orthorhombic Sb2Se3 in Pnma, Ti on Sb's site, on the 4c site with 5 Se neighbours at a mean 2.84 Å
functional: DD-RSH-CAM
remark: this charge state isn't settled
shortest Ti–Se bond length, q = +1: 2.31 Å
displacement of Ti from the lattice site in charge state +1: 0.60 Å
shortest Ti–Se bond length, q = 0: 2.41 Å
displacement of Ti from the lattice site in charge state 0: 0.51 Å
shortest Ti–Se bond length, q = -2: 2.54 Å
displacement of Ti from the lattice site in charge state -2: 0.22 Å